Simulation summary

Task: estimate the PBEsol+DMFT result for In₂Ti₂O₇ (#12).
Answer: largest paramagnetic-state d-shell local moment at long times 0.024 μB and max. d-shell μ_inst 1.196 μB

Task: estimate the PBEsol+DMFT result for Mn₄GeS₈ (#216).
Answer: largest paramagnetic-state d-shell local moment at long times 3.533 μB and max. d-shell μ_inst 3.726 μB